When Rb2Tl2SnBr6 (space group C2/m, monoclinic) is calculated with r²SCAN+rVV10, the V/N is 38 Å^3/atom.
When Pd2BiAs (space group R-3m) is calculated with r²SCAN, the Im ε_inter at ħω = 0.5 eV is 50, the Im ε_inter at ħω = 0.75 eV is 36, the Im ε_inter at ħω = 1 eV is 25, the Im ε_inter at ħω = 1.25 eV is 34, the Im ε_inter at ħω = 1.5 eV is 41 and the Im ε_inter at ħω = 2 eV is 21.
When Zr7P4 (space group C2/m, monoclinic) is calculated with r²SCAN, the elastic constant C11 is 208 GPa, the elastic constant C12 is 101 GPa, the elastic constant C13 is 121 GPa, the elastic constant C22 is 222 GPa, the elastic constant C23 is 113 GPa and the elastic constant C33 is 196 GPa.
When CaPdAu2 (space group P4/mmm, tetragonal) is calculated with r²SCAN, the electric field gradient Vzz at Ca is 0.13 ×10²¹ V/m², the calcium electric field gradient (EFG) asymmetry parameter is 0.00, the absolute value of eQV_zz/h at the calcium nucleus is 0.127 MHz, the highest Ca NQR frequency is 0.027 MHz, the electric field gradient Vzz at Pd is -5.48 ×10²¹ V/m² and the palladium electric field gradient (EFG) asymmetry parameter is 0.00.